Computed values

Ti5In3 (P63/mcm), Pb substituting for In, 1 in 12; r2SCAN; lattice constant a: 8.068 Å; lattice constant c: 5.449 Å; mean distance from the doped site to its 11 nearest neighbours: 2.973 Å; change in volume per atom: 0.285 %
Ni3Se4O10Cl2 (C2/m), neutral Se-on-Cl antisite, 38-atom cell; r2SCANh (remark: not the ground state); calculated widest gap near the Fermi level: 1.658 eV; calculated gap between filled and empty levels: 1.088 eV; net spin moment of the cell: 11 μB; largest spin moment on one atom: 1.726 μB
Ag4Pd5Pt (110) surface (P4/mmm), 7.9 Å thick film; HSE12s; work function: 4.81 eV
Ba2CaAu (R3m), (11-20) surface, 6.7 Å film; HISS; work function: 2.47 eV